Simulation summary

Formula & Symmetry & Functional & Interstitial electron count per f.u. \\
\hline
calcium phosphide (Ca$_{5}$P$_{3}$) & I4/mcm & r²SCAN+rVV10 & 0.41 \\
Ca$_{4}$SiN & Cmcm & r²SCAN+rVV10 & 0.37 \\